Computed values

(101) surface of α-cristobalite SiO2 with 4.9 Q³ silanols/nm², band of the N-H stretch of NH bonded to Hf and N (one mode per cell) at the reacting site after the step O-HfCl3* + N2H4 → O-HfCl2(NHNH2)* + HCl (earlier: HfCl4 binds at O-H and loses Cl as HCl), computational cell 1.6 nm² in area; rev-vdW-DF2 (remark: the product may have lower forms); mean length of the stretching bonds: 1.024 Å
InGaZnO4 (amorphous), O atom (bonded to 2 In and 2 Zn; to 2 In and 1 Zn without the defect; 2.93 Å from the defect) at an O vacancy (charge +2; the missing O was bonded to 2 Ga and 1 Zn; nearest metals Ga at 2.1 Å, Zn at 2.2 Å, Ga at 2.6 Å, Zn at 3.0 Å and In at 3.2 Å); HSE06 on r2SCAN geometries (remark: such values missed their lab check; a learned potential made the glass); quadrupole coupling C_Q of ¹⁷O: 2.53 MHz
splitting of surface-bound RuO into adsorbed ruthenium and oxygen atoms on Ru(10-15); optB88-vdW//rev-vdW-DF2 (remark: this method puts whole depositions too far uphill); reaction energy (each species adsorbed separately): -0.04 eV
amorphous HfO2 with 6.7 OH per nm², trimethoxy(propyl)silane adsorbed, 1.19 nm² cell, gas at 10 Pa; transition-state theory on optB88-vdW//r2SCAN+rVV10 (remark: not checked against measurements; one patch of a glass that a learned potential made); log10 of the equilibrium fractional coverage by the intact molecule, ignoring reactions (250 °C): -2.4